compound; space group; functional; compression modulus [GPa]
LuNbO4; I41/amd; PBEsol; 148